Computed values

SevenNet-0 (machine-learned potential) run on In3LiSb2Te2 (P-4m2) finished: bulk modulus B_0 = 27 GPa
PET-OMAD-S (machine-learned potential) run on GaB2NP2 (P3m1) finished: bulk modulus B_0 = 160 GPa
PET-MAD-S 1.6 (machine-learned potential) run on ordered ZnSe0.125Te0.875 (P-42m) finished: bulk modulus B_0 = 48 GPa
SevenNet-l3i5 (machine-learned potential) run on Li6NO5I (F-43m) finished: bulk modulus B_0 = 53 GPa
SOGGA run on AlCuMg2Se4 (I-42m) finished: bulk modulus B_0 = 60 GPa
HISS run on Pb3ZnMg2Se3Te3 (P31m) finished: bulk modulus B_0 = 38 GPa
PBEsol+D4 run on Na6OTe2 (P-3m1) finished: bulk modulus B_0 = 27 GPa
SOGGA run on Na5H4Cl (Immm) finished: bulk modulus B_0 = 24 GPa
DFT-PBEsol run on TaLi3S4 (P-43m) finished: bulk modulus B_0 = 12 GPa
SevenNet-l3i5 (machine-learned potential) run on RhCoScSi2 (I-4m2) finished: bulk modulus B_0 = 156 GPa
PET-OMat-S (machine-learned potential) run on In2AlAs3 (C2221) finished: bulk modulus B_0 = 54 GPa
PET-OMat-S (machine-learned potential) run on Ni2RuW (I-4m2) finished: bulk modulus B_0 = 247 GPa